Q: What does PBE+D3(BJ) give for In6Te3Se2S (Cm)?
A: The lattice parameter a is 11.93 Å, the cell parameter along the b axis is 4.249 Å, the unit-cell edge length c is 14.11 Å, the calculated density is 6.231 g/cm3, the avg. NN distance rNN is 2.726 Å and the conventional unit cell angle β is 109.9 degrees.

Q: What does PBE give for the (1 0 1) surface plane of CuAl2-type Ta2Ni (5.6 Å film)?
A: The WF is 3.7 eV.

Q: What does PBE give for a substitutional vanadium impurity at the antimony site in TaSbO5 (Amm2) (1 in 4) (remark: doubtful)?
A: The ΔE_sub is -3.2 eV.

Task: estimate the r2SCAN+SOC result for the (11-20) surface of PbSiGe2 (P3m1) (4.2 Å film).
Answer: theoretical VBM–CBM gap 0.0 eV

Task: estimate the LDA result for a neutral Te interstitial in MoSeTe (P-3m1) (24-atom cell, from the pure elements) (remark: doubtful: it includes the strain energy of another functional's geometry).
Answer: defect formation enthalpy ΔHf 2.5 eV

Q: What does HSEsol give for Be3PAs (Pmm2)?
A: The theoretical VBM–CBM gap is 0.8 eV.

Task: estimate the PBE result for dhcp Au.
Answer: DOS within ~0.4 eV of EF 0.296 states/eV per atom

Task: estimate the WC result for the (0 1 0) surface plane of HfZr2CN2 (Immm) (9.2 Å film) (remark: doubtful: it includes the strain energy of another functional's geometry).
Answer: surface energy 1.8 J m-2

Task: estimate the LDA result for the (100) surface of SiWO4 (Cmmm) (6.4 Å film).
Answer: theoretical VBM–CBM gap 0.0 eV

Q: What does PBEsol give for Sr5Al9 (R-3m) (remark: doubtful: it includes the strain energy of another functional's geometry)?
A: The formation enthalpy is -0.3 eV/atom.

Q: What does PBEsol give for a neutral vacant tantalum site in Ta2Si (I4/mcm) (24-atom cell)?
A: The DOS within ~0.4 eV of EF is 0.582 states/eV per atom.

Task: estimate the PBE result for the (11-20) surface plane of Ga2PSb (P3m1) (8.3 Å film).
Answer: surface energy 0.3 J m-2

Q: What does optB88-vdW give for the (1 1 0) surface plane of NaBi (P4/mmm) (7.3 Å film)?
A: The DOS within ~0.2 eV of EF is 0.908 states/eV per atom.

Task: estimate the PBEsol result for a neutral interstitial fluorine atom in GaIn3O6 (R3) (40-atom cell).
Answer: maximum displacement of a host atom from its unrelaxed position 0.185 Å

Q: What does PBE give for the (0 0 1) surface plane of C54 TiGe2 (Fddd) (6.6 Å film)?
A: The WF is 4.2 eV.

Task: estimate the AM05 result for a substitutional zinc impurity at the lithium site in LiPd2Sn (Fm-3m) (1 in 8) (remark: doubtful: it includes the strain energy of another functional's geometry).
Answer: ΔE_sub 0.3 eV